DFT results

1. AlEt3 adsorbed on bare rutile SnO2(110), coverage 0.78 per nm², intact: RPBE-D3//r²SCAN+rVV10 (remark: not checked against measurements; its spin isn't that in which it was relaxed; the gap nearly closes, so it's sensitive to the cell and method; depends on the slab's thickness; counts from the monomer, though the vapour can be largely dimers; at best metastable, as a reacted form is lower in r2SCAN+rVV10) energy of adsorption, negative when adsorption is favorable -2.07 eV